PBEsol predicts that orthorhombic Sr2CuAuIn4 intermetallic in #38 (remark: doubtful) has a near-Fermi-level density of states (DOS, window half-width ≈ 0.2 eV) of 0.412 states/eV per atom. HSE06 predicts that pyrite-type SiN2 (under uniaxial strain of +1.2% in the [001] direction) has a cell volume per atom of 7 Å³/atom.